Simulation summary

YZr2Ga(010) surface (Cmcm), film 10.3 angstroms in thickness / HSE06 / near-Fermi-level density of states (DOS, window half-width ≈ 0.2 eV): 0.897 states/eV per atom